First-principles data

[MACE-MPA-0 (machine-learned potential)] BaPbZr2S6 [P4/mmm]: lowest optical phonon at the zone centre (negative if imaginary) = -92.55 cm⁻¹
[SevenNet-l3i5 (machine-learned potential)] Mg2CdPAs [P3m1], +1.2% biaxial strain in the (0001) plane: lowest optical phonon at the zone centre (negative if imaginary) = 71.93 cm⁻¹
[PET-MAD-S 1.6 (machine-learned potential)] ordered Si1.5Ge1.5N4 [No. 5]: lowest optical phonon at the zone centre (negative if imaginary) = 183.5 cm⁻¹
[SevenNet-l3i5+D3(BJ) (machine-learned potential)] wurtzite ZnO [No. 186], -0.8% biaxial strain in the (0001) plane: lowest optical phonon at the zone centre (negative if imaginary) = 86.52 cm⁻¹
[PBE] hcp Li, +1% uniaxial strain along [11-20] (remark: doubtful): lowest optical phonon at the zone centre (negative if imaginary) = 114.3 cm⁻¹
[SevenNet-0 (machine-learned potential)] ordered InP0.2As0.8 [No. 82], -1% biaxial strain in the (001) plane: lowest optical phonon at the zone centre (negative if imaginary) = 59.88 cm⁻¹
[PET-MAD-S 1.6 (machine-learned potential)] Y4N3F3 [No. 5]: lowest optical phonon at the zone centre (negative if imaginary) = 83.24 cm⁻¹
[bond-order (force field)] Cd3Se2Te [No. 36], -3.6% uniaxial strain along [100]: lowest optical phonon at the zone centre (negative if imaginary) = 54.42 cm⁻¹
[PBE+D3(BJ)] AlPS2Te2 [No. 5], +1.5% biaxial strain in the (001) plane: lowest optical phonon at the zone centre (negative if imaginary) = 46.75 cm⁻¹
[PBEsol] BaAuTeF [No. 129]: lowest optical phonon at the zone centre (negative if imaginary) = -37.37 cm⁻¹
[PBEsol] Ga4PAs2Sb [No. 25]: lowest optical phonon at the zone centre (negative if imaginary) = 55.39 cm⁻¹
[MACE-MPA-0 (machine-learned potential)] SiO2 [No. 180], +3% biaxial strain in the (10-10) plane, other dimensions held: lowest optical phonon at the zone centre (negative if imaginary) = 98.87 cm⁻¹
[PBEsol] Rb2TaCl6 [Fm-3m]: lowest optical phonon at the zone centre (negative if imaginary) = 51.72 cm⁻¹
[PET-OMat-S (machine-learned potential)] W2Ru3 [R-3m]: lowest optical phonon at the zone centre (negative if imaginary) = 59.43 cm⁻¹
[AM05] YAu2Cd [No. 225]: lowest optical phonon at the zone centre (negative if imaginary) = 80.72 cm⁻¹
[SevenNet-0 (machine-learned potential)] NiAuPd2In2 [No. 156]: lowest optical phonon at the zone centre (negative if imaginary) = 51.26 cm⁻¹
[PET-OMAD-S+D3(BJ) (machine-learned potential)] Ga2AlAs3 [P3m1], +2.4% biaxial strain in the (0001) plane, other dimensions held: lowest optical phonon at the zone centre (negative if imaginary) = 53.53 cm⁻¹
[PBE] Ta2ZrN3 [No. 189]: lowest optical phonon at the zone centre (negative if imaginary) = 162.5 cm⁻¹
[GFN1-xTB (tight binding)] Ga6Al2P7As [No. 156]: lowest optical phonon at the zone centre (negative if imaginary) = 34.30 cm⁻¹
[PET-OMAD-S (machine-learned potential)] Al3As2Sb [I-4m2], on the lattice of Ga3As2Sb: lowest optical phonon at the zone centre (negative if imaginary) = 67.60 cm⁻¹
[PET-OMat-S (machine-learned potential)] GaAlN2 [Pmc21]: lowest optical phonon at the zone centre (negative if imaginary) = 142.2 cm⁻¹
[LDA] Ba2PCl [No. 166], +4.5% uniaxial strain along [1-100]: lowest optical phonon at the zone centre (negative if imaginary) = 73.27 cm⁻¹
[PBEsol] ordered Al0.25In0.75P [No. 215], -1% uniaxial strain along [110]: lowest optical phonon at the zone centre (negative if imaginary) = 63.35 cm⁻¹
[PBE] SnO, sheet: lowest optical phonon at the zone centre (negative if imaginary) = 100.5 cm⁻¹
[PBEsol] YInN2 [No. 166]: lowest optical phonon at the zone centre (negative if imaginary) = 108.5 cm⁻¹, mean electronic relative permittivity = 8.825, long-wavelength refractive index (mean over directions) = 2.971
[PET-OMat-S (machine-learned potential)] cubic LaAlO3, +2% biaxial strain in the (111) plane: lowest optical phonon at the zone centre (negative if imaginary) = 97.30 cm⁻¹
[PBE] MgLiP [No. 62]: lowest optical phonon at the zone centre (negative if imaginary) = 114.6 cm⁻¹
[rVV10] TiGeSe4 [No. 10]: lowest optical phonon at the zone centre (negative if imaginary) = -46.80 cm⁻¹
[r²SCAN+D3(BJ)] ordered In0.5Ga0.5N [No. 166], at 16 GPa: lowest optical phonon at the zone centre (negative if imaginary) = 157.3 cm⁻¹
[PBEsol] Ba2ZrPbO6 [No. 123], +2.4% biaxial strain in the (001) plane: lowest optical phonon at the zone centre (negative if imaginary) = 16.08 cm⁻¹
[PBEsol] Tl3AsO3 [No. 160]: lowest optical phonon at the zone centre (negative if imaginary) = 16.02 cm⁻¹, mean electronic relative permittivity = 7.839, long-wavelength refractive index (mean over directions) = 2.800
[PBE] PbSrTi2O6 [No. 99]: lowest optical phonon at the zone centre (negative if imaginary) = -48.74 cm⁻¹, mean electronic relative permittivity = 6.541, long-wavelength refractive index (mean over directions) = 2.558, birefringence (extraordinary less ordinary index) = -0.182; vs experiment: Pb0.5Sr0.5TiO3 (alloy): refractive index = 2.27 (film, at 532 nm)